Simulation summary

optB86b-vdW gives the (100) surface of orthorhombic bismuth selenide (17.5 Å film) an ionization energy of 5.51 eV.

r²SCAN+D3(BJ)-ATM gives NaPt3B (space group P6/mmm) a density of states within about 0.4 eV of the Fermi level of 0.269 states/eV per atom.

GGA-PBEsol gives a neutral Cu interstitial (Cu_i) in α-magnesium antimonide (under -1.5% of biaxial strain in the (0001) plane, 45-atom cell) a largest shift of a host atom of 0.367 Å.

PET-MAD-S 1.6 (machine-learned potential) predicts that the neutral As vacancy (V_As) (site 2 of 2) in TiP-type zirconium monoarsenide (32-atom cell, As-rich) has a formation energy of 3.89 eV.

r²SCAN+rVV10 gives an ultrathin sheet of SnSb2Te4 (space group R-3m) (2 layers) an electron affinity of 4.25 eV.

r²SCAN+rVV10 predicts that orthorhombic barium fluoride (space group Pnma) has a formation energy of -4.22 eV/atom. When BaF2 (Fm-3m) is measured, the formation enthalpy is -1200 kJ/mol, or -4.146 eV/atom (298 K).

GGA-PBEsol gives the (0001) surface of 4H-Ag (space group P63/mmc) (16.3 Å film) a work function of 4.66 eV. Experimentally, Ag (Fm-3m) has a work function of 4.6 eV (approximate).

HSE06@PBE gives SnPtS2Se2 (space group P2/m) a computed band gap of 0.77 eV.